First-principles data

crystal	space group	functional	remark	energy relative to the composition-weighted average of In2S2Se and Al2S2Se in their I41md forms [meV/atom]
Al3InS4Se2	Cm	DFT-LDA	doubtful: it includes the strain energy of another functional's geometry	-2.454